- Fm-3m Al(111) on P63/mmc MnTe(0001), fit 2: r2SCAN+rVV10 (remark: this method failed a lab check: work of separation) work of separation (WoS) 0.468 J m⁻²
- cubic SiGe(110) with a tetragonal CuInS₂(110) overlayer: r2SCAN+rVV10 work of separation (WoS) 1.97 J m⁻², shortest distance across the interface 2.23 Å, interface dipole barrier -0.274 eV
- P21/m TaSe3(001) on R-3m KLaTe2(10-14): r2SCAN+rVV10 (remark: this method failed a lab check: work of separation) work of separation (WoS) 0.389 J m⁻²
- monoclinic Cu₆Sn₅(001) with a body-centered cubic Li(110) overlayer, coincidence cell 4: r2SCAN+rVV10 work of separation (WoS) 1.99 J m⁻², shortest distance across the interface 2.47 Å, contact potential difference -1.06 eV
- L12 TmIn₃(111) with a cubic ThN(111) overlayer: r2SCAN+rVV10 work of separation (WoS) 2.24 J m⁻², shortest distance across the interface 3.22 Å, contact potential difference -0.415 eV
- tetragonal CuAlSe₂(110) with a hexagonal Zr(101̄0) overlayer, coincidence cell 4: r2SCAN+rVV10 (remark: this method failed a lab check: work of separation) work of separation (WoS) 2.36 J m⁻²
- fcc Ni(100) with a rhombohedral HgIn(011̄2) overlayer: r2SCAN+rVV10 work of separation (WoS) 2.84 J m⁻², shortest distance across the interface 2.57 Å, contact potential difference -1.04 eV
- cubic TiN(100) with a cubic ScAl₃(100) overlayer, coincidence cell 2: r2SCAN+rVV10 work of separation (WoS) 2.43 J m⁻², shortest distance across the interface 1.97 Å, contact potential difference 1.74 eV
- fcc Ni(100) with a cubic Mo₃Ge(100) overlayer: r2SCAN+rVV10 work of separation (WoS) 4.77 J m⁻², shortest distance across the interface 2.34 Å, contact potential difference -0.375 eV
- α-Al(111) with a D8m W₅Si₃(101) overlayer, coincidence cell 3: r2SCAN+rVV10 work of separation (WoS) 3.13 J m⁻², shortest distance across the interface 2.59 Å, contact potential difference 0.513 eV
- cubic GaSb(110) with an α-Al(111) overlayer: r2SCAN+rVV10 (remark: this method failed a lab check: work of separation) work of separation (WoS) 0.876 J m⁻²
- chalcopyrite AgAlTe₂(110) with a cubic KCl(100) overlayer: r2SCAN+rVV10 work of separation (WoS) 0.221 J m⁻², shortest distance across the interface 2.23 Å, interface dipole barrier -1.05 eV